DFT results

WC run on AlB2-type TiB2 (No. 191) finished: density of states N(E) averaged over approximately E_F ± 0.4 eV = 0.130 states/eV per atom
SevenNet-l3i5 (machine-learned potential) run on CuSiO3 (No. 51) (remark: not the ground state; doubtful: it includes the strain energy of another functional's geometry) finished: ΔH_f = -1.81 eV per atom
GGA-PBEsol run on NbW2S6, Cl substituting for S (next to 1 Nb and 2 W) in a sheet, 1 in 30 finished: density of states N(E) averaged over approximately E_F ± 0.4 eV = 0.314 states/eV per atom
DFT-LDA run on SnPtSe4 (P2/m), sheet, 2 layers finished: calculated direct gap E_g,dir = 0.857 eV